DFT results

| compound | symmetry | functional | MLIP-predicted bulk modulus (Reuss average) at 300 K [GPa] |
|---|---|---|---|
| Zr2CSb | P6_3/mmc, no. 194 | a learned potential, Reuss's bound at 300 K, on a structure that the potential relaxed and DFT didn't | 146.5 |
| NiSi2P3 | Imm2, no. 44 | a learned potential, Reuss's bound at 300 K, on a structure that the potential relaxed and DFT didn't | 114.2 |
| Pa2Rh3Pd3 | Im-3m | PET-MAD, Reuss's bound at 300 K, on a structure that the potential relaxed and DFT didn't | 201.2 |
| BaRhSi3 | I4mm, no. 107 | PET-OMat, Reuss's bound at 300 K, on a structure that the potential relaxed and DFT didn't | 93 |
| Li6LaPd8Ga2 | I4/mmm | a learned potential, Reuss's bound at 300 K, on a structure that the potential relaxed and DFT didn't | 82.3 |
| Ta5Sb4 | I4/m, no. 87 | PET-OMAD, Reuss's bound at 300 K (on a structure that the potential relaxed and DFT didn't) | 104 |
| MgIrGe | Pnma | a learned potential, Reuss's bound at 300 K, on a structure that the potential relaxed and DFT didn't | 131.7 |